Simulation summary

rev-vdW-DF2 gives Pb6C5Ge (P3m1) an energy of formation of 1.3 eV per atom. PBEsol gives VAl (P$\bar{6}$m2) (+4.5% equibiaxial strain in (0001)) a strain normal to the (0001) plane of -1.937 %. rVV10 predicts that ZnSb2P2I2 (R3m) has a density of 4.863 g/cm³, a mean distance to the nearest neighbour of 2.728 Å, a lattice constant a of 4.000 Å, a lattice constant c of 92.37 Å and a mean distance from the Sb site to its 3 nearest neighbours of 2.818 Å. PBEsol predicts that K$_{3}$ClI$_{2}$ (P$\bar{3}$m1) (remark: without LO-TO splitting) has a top optical phonon of 151 cm⁻¹. PBEsol predicts that D022 TiAl3 (I4/mmm) (remark: without LO-TO splitting) has a top optical phonon of 349 cm⁻¹. PBEsol predicts that Cd$_{2}$PF (R$\bar{3}$m) has a lattice constant a of 3.982 Å, a lattice constant c of 15.39 Å, a density of 6.478 g/cm³, a mean distance to the nearest neighbour of 2.632 Å, a shortest distance from F to its first shell of neighbours of 2.633 Å and a longest distance from F to its first shell of neighbours of 2.633 Å. vdW-DF-cx gives lanthanum yttrium oxide (LaYO$_{3}$) (P3m1) (+3% equibiaxial strain in (0001)) a lowest optical phonon at the zone centre (negative if imaginary) of 125.5 cm⁻¹. PBE gives Sn$_{2}$FeNbO$_{6}$ (Amm2) a density of 5.722 g/cm³, a mean distance to the nearest neighbour of 1.960 Å, a lattice constant a of 7.816 Å, a lattice constant b of 5.886 Å, a lattice constant c of 6.082 Å and a mean distance from the Sn site to its 12 nearest neighbours of 2.932 Å.